First-principles data

GaHf2Sb2Zr4 (Amm2)
functional: HSE
average DOS within approximately ±0.4 eV of the Fermi level: 0.299 states/eV per atom
mixing energy relative to Hf6GaSb2 and Zr6GaSb2 in the P-62m structure: -28.32 meV/atom

YBiV2O8 (I-4m2), (100) surface, 7.2 Å film
functional: LDA+U
remark: doubtful: it includes the strain energy of another functional's geometry
surface formation energy: 0.61 J m-2

Fe2Ir5Ni2 (C2/m), (110) surface, slab thickness = 10.6 Å
functional: GGA-PBEsol
remark: not the ground state
surface formation energy: 3.13 J m-2

GaIn5P6 (C2), (100) surface, slab thickness = 18.5 Å
functional: HSE
E_vac − E_CBM: 3.82 eV

BiScTe3, neutral Sc antisite on the Bi site (Sc_{Bi}) in a sheet, 35-atom simulation cell
functional: r²SCAN+D3(BJ)-ATM
remark: doubtful
ionisation energy: 6.22 eV

Pb2S3SeSn2 (R-3m), (10-10) surface, slab thickness = 6.0 Å
functional: r²SCAN
work function φ: 4.31 eV

GaPtSi (F-43m), neutral Si antisite on the Ga site (Si_{Ga}), 48 atoms per supercell, pure elements as reference
functional: SevenNet-0 (machine-learned potential)
defect formation energy: 0.22 eV

Hf6ZrCN6 (Cm), P substituting for N (site 2 of 6), 1 in 18
functional: HSE03
average DOS within approximately ±0.4 eV of the Fermi level: 0.249 states/eV per atom

FrLiMgTe2 (I-4m2)
functional: HISS
calculated min. direct gap: 3.439 eV

MgCd4Zn3O8 (P3m1), neutral Zn vacancy (site 1 of 3), 48-atom cell, from the pure elements
functional: r²SCAN+D3(BJ)
remark: doubtful: it includes the strain energy of another functional's geometry
defect formation energy: 5.98 eV

Hf8Si (I4/mmm), Zr replacing Hf (Zr_{Hf}) (next to 10 Hf and 2 Si), 1 of 24 replaced
functional: r²SCAN
ΔE_sub: -0.06 eV

HgS3Zn2, (11-20)-cut slab, ca. 8 Å thick, in the ordered crystal's own setting, outermost S sites occupied by Se
functional: HSE
E_vac − E_CBM: 3.77 eV

BaIn3Zn (I4mm), Mg replacing Zn (Mg_{Zn}), 1 of 5 replaced
functional: HISS
average DOS within approximately ±0.4 eV of the Fermi level: 0.276 states/eV per atom

Fe4Si2Zr (P4_2/mnm), (100) surface, slab thickness = 6.8 Å
functional: PBEsol+DMFT
highest long-lived on-site d-electron moment in the paramagnetic (PM) phase: 1.981 μB
max. d-shell μ_inst: 2.437 μB

AgBa3Cu2In3Mg6 (Fmm2)
functional: LDA
calculated energy band gap: 0.00 eV

MoSiZr (Pnma), (100) surface, slab thickness = 10.4 Å
functional: GGA-PBEsol
average DOS within approximately ±0.2 eV of the Fermi level: 0.721 states/eV per atom

CuGaN2Ti4 (P-6m2), Mn replacing Cu (Mn_{Cu}), 1 of 4 replaced
functional: HISS
average DOS within approximately ±0.4 eV of the Fermi level: 0.316 states/eV per atom
degree of spin polarisation around E_F: 0.51 %
net magnetic moment of the simulation cell (spin only): 4.023 μB
largest single-site spin moment (m_max): 4.481 μB

Al5Cd6Ga3Pt2Sr4 (Fmm2)
functional: GGA-PBEsol
average DOS within approximately ±0.4 eV of the Fermi level: 0.439 states/eV per atom

Os2SiGe (P21)
functional: evGW0@PBEsol
median optical transition energy E_med: 3.605 eV

Cl3Li2Tl, (010)-cut slab, ca. 8 Å thick, in the ordered crystal's own setting, outermost Tl sites occupied by In
functional: HISS+SOC
ionisation energy: 7.11 eV

RbI3 (Pnma), (001) surface, 14.7 Å film
functional: HISS
E_vac − E_CBM: 3.78 eV

Al3Ru5Ti2 (P2/m)
functional: GGA-PBEsol
cell volume per atom: 13.6 Å³ per atom

Ag2F6Ir (P-31m), Pb replacing Ag (Pb_{Ag}), 8.33% Pb-doped
functional: GGA-PBEsol
average DOS within approximately ±0.4 eV of the Fermi level: 0.628 states/eV per atom
degree of spin polarisation around E_F: -40.19 %
net magnetic moment of the simulation cell (spin only): 4.998 μB
largest single-site spin moment (m_max): 0.441 μB

AgSr2 (C2/m), K replacing Sr (K_{Sr}) (3-fold site), 1 of 24 replaced
functional: HSE
ΔE_sub: 0.55 eV

As4CaNi6 (P-6m2)
functional: GGA-PBEsol
average DOS within approximately ±0.4 eV of the Fermi level: 0.590 states/eV per atom

AgAuBr5ClCs2 (Fmm2)
functional: r²SCAN
m_h* (harmonic average over directions): 0.331 mₑ
mixing energy relative to Cs2AgAuCl6 and Cs2AgAuBr6 in the I4/mmm structure: 2.96 meV/atom

vanadium, (0001)-cut slab, thickness of about 11 Å, with substitution of the outermost V by Mn
functional: HSE
average DOS within approximately ±0.2 eV of the Fermi level: 0.878 states/eV per atom

Ru2SiW (P4/mmm), (110) surface, slab thickness = 4.0 Å
functional: GGA-PBEsol
surface formation energy: 2.90 J m-2

Rh2SnY (P6_3/mmc), (10-10) surface, slab thickness = 7.7 Å
functional: AM05
average DOS within approximately ±0.2 eV of the Fermi level: 0.798 states/eV per atom

Zr5Cu2Al (I4/mmm), (100) surface, 10.7 Å film
functional: HSE
average DOS within approximately ±0.2 eV of the Fermi level: 0.758 states/eV per atom

BrCl2RbSr (P4/mbm), (101) surface, slab thickness = 9.4 Å
functional: HSE
calculated energy band gap: 5.41 eV

In3La3NiPt2 (P31m), neutral missing In atom (V_{In}), 27 atoms per supercell, pure elements as reference
functional: SOGGA
remark: doubtful: it includes the strain energy of another functional's geometry
defect formation energy: 2.18 eV